Formula  System  Theory  Remark  Result
C impurity on the P site at the Au(001)/InP(001) interface  1.43×10¹⁴/cm²  DFT-r2SCAN  a lone dopant may differ; an idealized interface; this method failed its lab check on Si and Ge  electron Schottky barrier height 0.58 eV; hole barrier height 0.45 eV
Co/AlGaAs₂ (110) stack  -  r2SCAN with HSE06 band edges  this method failed a lab check: a barrier's change between two contacts on one III–V crystal; this method failed a lab check: a barrier's change between two nitrides or other such compounds on Si or Ge  φ_Bn 0.78 eV; φ_Bp 0.96 eV
Ca(111) on Li3PO4(110) (lithiophosphate structure)  -  r2SCAN+rVV10 with HSE06 band edges  -  φ_Bn 2.44 eV
Im-3m Na(110) on F-43m GaAs(110)  -  r2SCAN+rVV10 with HSE06 band edges  this method failed a lab check: a barrier's change between two metals on one substrate  φ_Bn 1.03 eV; φ_Bp 0.28 eV
Y₂C (10-14) (R-3m)/SrY₂O₄ (001) (Pnma) contact  -  r2SCAN+rVV10 with HSE06 band edges  this method failed a lab check: a barrier's change between two metals on one substrate  φ_Bn 0.73 eV; φ_Bp 4.57 eV
Sc₅Sn₃/4H-SiC (000-1) stack  -  r2SCAN with HSE06 band edges  this method failed its lab check  φ_Bn 1.04 eV; φ_Bp 2.09 eV
Ca₅Sb₃/SiGe (100) stack  -  r2SCAN with HSE06 band edges  this method failed its lab check  φ_Bn 0.21 eV; φ_Bp 0.82 eV
Ru/AlSb (001) stack  -  r2SCAN with HSE06 band edges  this method failed a lab check: a barrier's change between two contacts on one III–V crystal; this method failed a lab check: a barrier's change between two nitrides or other such compounds on Si or Ge  φ_Bn 0.94 eV; φ_Bp 0.63 eV
a-Ta₀.₉Si₀.₁O₂.₄₅ on Ge  -  r2SCAN with hybrid band edges  a learned potential made the glass; this method failed its lab check  conduction band offset (Ta₀.₉Si₀.₁O₂.₄₅ relative to Ge) 1.651 eV; valence band offset (Ge relative to Ta₀.₉Si₀.₁O₂.₄₅) 3.52 eV
Sc₃RuC₄/4H-SiC (000-1) stack  -  r2SCAN with HSE06 band edges  this method failed its lab check  φ_Bn 1.21 eV; φ_Bp 1.93 eV
BaNbO₃ (110) (Pm-3m)/LaFeO₃ (100) (Pnma) contact  -  r2SCAN+rVV10 with HSE06 band edges  this method failed a lab check: a barrier's change between two metals on one substrate  φ_Bn 0.92 eV; φ_Bp 2.74 eV
Ni(001) on BaF2(111) (fluorite structure)  -  r2SCAN+rVV10 with HSE06 band edges  -  φ_Bn 3.38 eV
Pd2Ge on AlGaN2(10-10)  -  r2SCAN with HSE06 band edges  this method failed its lab check  φ_Bn 1.96 eV; φ_Bp 2.22 eV
Al (100) (Fm-3m)/BaHCl (001) (P4/nmm) contact  -  r2SCAN+rVV10 with HSE06 band edges  this method failed a lab check: a barrier's change between two metals on one substrate  φ_Bn 2.04 eV; φ_Bp 2.39 eV
Ni₃Al/α-Ga₂O₃ (0001) stack  -  r2SCAN with HSE06 band edges  this method failed its lab check  φ_Bn 0.24 eV; φ_Bp 4.39 eV
MgPd/Si (100) stack  -  r2SCAN with HSE06 band edges  this method failed its lab check  φ_Bn 0.54 eV; φ_Bp 0.58 eV
Ti₃InN (111) (Pm-3m)/SrGeTeO₆ (0001) (P312) contact  -  r2SCAN+rVV10 with HSE06 band edges  this method failed a lab check: a barrier's change between two metals on one substrate  φ_Bn 2.92 eV; φ_Bp 2.32 eV
CaAu₅/4H-SiC (000-1) stack  -  r2SCAN with HSE06 band edges  this method failed its lab check  φ_Bn 1.00 eV; φ_Bp 2.14 eV
Pd3B on ZnO(000-1)  -  r2SCAN with HSE06 band edges  this method failed its lab check  φ_Bn 0.52 eV; φ_Bp 1.98 eV
Pm-3m FeNi3(100) on Fm-3m SrO(100)  -  r2SCAN+rVV10 with HSE06 band edges  this method failed a lab check: a barrier's change between two metals on one substrate  φ_Bn 0.96 eV; φ_Bp 3.81 eV
CuS₂ (100) (Pa-3)/Cu₂ZnGeSe₄ (001) (I-42m) contact  -  r2SCAN+rVV10 with HSE06 band edges  this method failed a lab check: a barrier's change between two metals on one substrate  φ_Bn 0.45 eV; φ_Bp 0.34 eV
a-Ti₀.₉Ga₀.₁O₁.₉₅ on GaN  -  r2SCAN with hybrid band edges  a learned potential made the glass; this method failed a lab check: barrier for electrons  conduction band offset (Ti₀.₉Ga₀.₁O₁.₉₅ relative to GaN) 0.733 eV
B in place of Si at the interface of ScSi(010) on Si(001)  1.69×10¹⁴ per cm²  DFT-HSE06  another sort of site lies lower; a nearly equal site gives another shift; the Fermi level reaches a band edge; a lone dopant may differ; an idealized interface; the same calculation in r2SCAN failed its lab check  electron Schottky barrier height 0.12 eV; hole barrier height 1.03 eV
HfSi on Si(001), with segregated Sb  -  r2SCAN with HSE06 band edges  this method failed its lab check  φ_Bn 0.34 eV; φ_Bp 0.78 eV
Ti₃AlN (100) (Pm-3m)/LaAlO₃ (110) (Pm-3m) contact  -  r2SCAN+rVV10 with HSE06 band edges  this method failed a lab check: a barrier's change between two metals on one substrate  φ_Bn 0.68 eV; φ_Bp 4.18 eV
ScNiGa₂/diamond (110) stack  -  r2SCAN with HSE06 band edges  this method failed its lab check  φ_Bn 4.09 eV; φ_Bp 1.20 eV
LaCu2 on BeTe(001)  -  r2SCAN with HSE06 band edges  this method failed its lab check  φ_Bn 1.69 eV; φ_Bp 0.72 eV
Nb3Ir on c-BN(110)  -  r2SCAN with HSE06 band edges  this method failed its lab check  φ_Bn 2.84 eV; φ_Bp 2.95 eV
PdPb₂/AlGaAs₂ (110) stack  -  r2SCAN with HSE06 band edges  this method failed its lab check  φ_Bn 0.96 eV; φ_Bp 0.78 eV
VB₂/Si (110) stack  -  r2SCAN with HSE06 band edges  this method failed its lab check  φ_Bn 0.58 eV; φ_Bp 0.54 eV
TiSb₂ (101) (I4/mcm)/GaAs (110) (F-43m) contact  -  r2SCAN+rVV10 with HSE06 band edges  this method failed a lab check: a barrier's change between two metals on one substrate  φ_Bn 0.68 eV; φ_Bp 0.62 eV
LuSi/AlGaN₂ (000-1) stack  -  r2SCAN with HSE06 band edges  this method failed its lab check  φ_Bn 1.68 eV; φ_Bp 2.51 eV